At the r2SCAN's bands fitted to HSE06's (with spin-orbit coupling) level, Cu$_3$TlS$_2$ [P-3m1, no. 164] (temperature: 900, bands: hse06, carriers: holes, doping: 19) shows a bandgap of the input band structure (HSE06 with SOC) of 1.66 eV. According to r2SCAN's bands fitted to HSE06's (with spin-orbit coupling), Ni2In2O7 [Fd-3m] (temperature: 900, bands: hse06, carriers: electrons, doping: 19) has a bandgap of the input band structure (HSE06 with SOC) of 2.33 eV. According to r2SCAN's bands fitted to HSE06's (with spin-orbit coupling), GeSiTe$_3$ [C2, no. 5] (temperature: 600, bands: hse06, carriers: electrons, doping: 19) has a bandgap of the input band structure (HSE06 with SOC) of 1.44 eV. According to r2SCAN's bands fitted to HSE06's (with spin-orbit coupling), VAuCu$_2$Se$_4$ [P3$_1$, no. 144] (temperature: 600, bands: hse06, carriers: holes, doping: 19) has a bandgap of the input band structure (HSE06 with SOC) of 1.58 eV. According to r2SCAN's bands fitted to HSE06's (with spin-orbit coupling), AgCuSc₂Te₄ [P3m1] (temperature: 900, bands: hse06, carriers: electrons, doping: 19) has a bandgap of the input band structure (HSE06 with SOC) of 0.66 eV. At the r2SCAN's bands fitted to HSE06's (with spin-orbit coupling) level, Nb$_4$MgSe$_8$ [F-43m, no. 216] (temperature: 600, bands: hse06, carriers: holes, doping: 19) shows a bandgap of the input band structure (HSE06 with SOC) of 0.74 eV. At the r2SCAN's bands fitted to HSE06's (with spin-orbit coupling) level, bismuth telluroiodide [R-3m, no. 166] (temperature: 600, bands: hse06, carriers: electrons, doping: 19) shows a bandgap of the input band structure (HSE06 with SOC) of 0.45 eV. At the r2SCAN's bands fitted to HSE06's (with spin-orbit coupling) level, MoLiO$_2$ [P-1, no. 2] (temperature: 900, bands: hse06, carriers: electrons, doping: 19) shows a bandgap of the input band structure (HSE06 with SOC) of 1.81 eV. According to r2SCAN's bands fitted to HSE06's (with spin-orbit coupling), Ba2ZnN2 [I4/mmm] (temperature: 600, bands: hse06, carriers: electrons, doping: 19) has a bandgap of the input band structure (HSE06 with SOC) of 1.21 eV. At the r2SCAN's bands fitted to HSE06's (with spin-orbit coupling) level, indium monosulfide [Pnnm, no. 58] (temperature: 600, bands: hse06, carriers: electrons, doping: 19) shows a bandgap of the input band structure (HSE06 with SOC) of 2.20 eV. At the r2SCAN's bands fitted to HSE06's (with spin-orbit coupling) level, MgAg$_2$SiTe$_4$ [I-42m, no. 121] (temperature: 600, bands: hse06, carriers: holes, doping: 19) shows a bandgap of the input band structure (HSE06 with SOC) of 1.19 eV. At the r2SCAN's bands fitted to HSE06's (with spin-orbit coupling) level, Cs2PdC2 [P-3m1] (temperature: 600, bands: hse06, carriers: electrons, doping: 19) shows a bandgap of the input band structure (HSE06 with SOC) of 2.49 eV. According to r2SCAN's bands fitted to HSE06's (with spin-orbit coupling), Ag2ZnGeTe4 [I-4] (temperature: 300, bands: hse06, carriers: electrons, doping: 19) has a bandgap of the input band structure (HSE06 with SOC) of 0.86 eV. At the r2SCAN's bands fitted to HSE06's (with spin-orbit coupling) level, half-Heusler CoTiAs (temperature: 300, bands: hse06, carriers: holes, doping: 19) shows a bandgap of the input band structure (HSE06 with SOC) of 1.74 eV. At the r2SCAN's bands fitted to HSE06's (with spin-orbit coupling) level, AuAgAs$_2$Te$_2$ [C2, no. 5] shows a bandgap of the input band structure (HSE06 with SOC) of 0.80 eV. According to r2SCAN's bands fitted to HSE06's (with spin-orbit coupling), MgAg$_2$GeTe$_4$ [I-4, no. 82] (temperature: 900, bands: hse06, carriers: holes, doping: 19) has a bandgap of the input band structure (HSE06 with SOC) of 0.90 eV. At the r2SCAN's bands fitted to HSE06's (with spin-orbit coupling) level, CuAsTeSe [Pnma, no. 62] (temperature: 600, bands: hse06, carriers: electrons, doping: 19) shows a bandgap of the input band structure (HSE06 with SOC) of 0.85 eV. According to r2SCAN's bands fitted to HSE06's (with spin-orbit coupling), Au$_3$Zn$_2$CuSi$_2$Te$_8$ [P2, no. 3] has a bandgap of the input band structure (HSE06 with SOC) of 2.29 eV. At the r2SCAN's bands fitted to HSE06's (with spin-orbit coupling) level, chalcopyrite copper gallium telluride (temperature: 600, bands: hse06, carriers: electrons, doping: 19) shows a bandgap of the input band structure (HSE06 with SOC) of 1.13 eV. At the r2SCAN's bands fitted to HSE06's (with spin-orbit coupling) level, ordered Hg$_{0.5}$Zn$_{0.5}$Se [I-42d, no. 122] shows a bandgap of the input band structure (HSE06 with SOC) of 0.88 eV. According to r2SCAN's bands fitted to HSE06's (with spin-orbit coupling), Ag3TaTe4 [P-43m] (temperature: 600, bands: hse06, carriers: electrons, doping: 19) has a bandgap of the input band structure (HSE06 with SOC) of 1.75 eV. At the r2SCAN's bands fitted to HSE06's (with spin-orbit coupling) level, ZnMgTe$_3$ [Pnma, no. 62] (temperature: 600, bands: hse06, carriers: electrons, doping: 19) shows a bandgap of the input band structure (HSE06 with SOC) of 1.43 eV. According to r2SCAN's bands fitted to HSE06's (with spin-orbit coupling), Ba$_2$SiSb$_2$As$_2$ [Fdd2, no. 43] (temperature: 300, bands: hse06, carriers: electrons, doping: 19) has a bandgap of the input band structure (HSE06 with SOC) of 0.72 eV. At the r2SCAN's bands fitted to HSE06's (with spin-orbit coupling) level, Sb$_2$OSe$_2$ [C2/m, no. 12] shows a bandgap of the input band structure (HSE06 with SOC) of 1.36 eV. According to r2SCAN's bands fitted to HSE06's (with spin-orbit coupling), ordered NaIn$_{0.5}$Ga$_{0.5}$Ge$_2$ [Cc, no. 9] (temperature: 600, bands: hse06, carriers: holes, doping: 19) has a bandgap of the input band structure (HSE06 with SOC) of 0.75 eV. At the r2SCAN's bands fitted to HSE06's (with spin-orbit coupling) level, BaSn3S4 [Pm] shows a bandgap of the input band structure (HSE06 with SOC) of 1.20 eV. According to r2SCAN's bands fitted to HSE06's (with spin-orbit coupling), Bi$_2$Ba$_4$Te [I-42d, no. 122] (temperature: 900, bands: hse06, carriers: electrons, doping: 19) has a bandgap of the input band structure (HSE06 with SOC) of 0.95 eV. According to r2SCAN's bands fitted to HSE06's (with spin-orbit coupling), MgSb$_2$ [I4$_1$22, no. 98] (temperature: 900, bands: hse06, carriers: electrons, doping: 19) has a bandgap of the input band structure (HSE06 with SOC) of 1.27 eV. At the r2SCAN's bands fitted to HSE06's (with spin-orbit coupling) level, NbMg$_3$NaAs$_4$ [P-43m, no. 215] (temperature: 600, bands: hse06, carriers: holes, doping: 19) shows a bandgap of the input band structure (HSE06 with SOC) of 1.88 eV. At the r2SCAN's bands fitted to HSE06's (with spin-orbit coupling) level, α-molybdenum ditelluride (temperature: 600, bands: hse06, carriers: holes, doping: 19) shows a bandgap of the input band structure (HSE06 with SOC) of 1.05 eV. According to r2SCAN's bands fitted to HSE06's (with spin-orbit coupling), PbCu2O2 [C2/c] (temperature: 900, bands: hse06, carriers: electrons, doping: 19) has a bandgap of the input band structure (HSE06 with SOC) of 1.57 eV. According to r2SCAN's bands fitted to HSE06's (with spin-orbit coupling), tin telluride [Pnma, no. 62] (temperature: 300, bands: hse06, carriers: holes, doping: 19) has a bandgap of the input band structure (HSE06 with SOC) of 0.37 eV.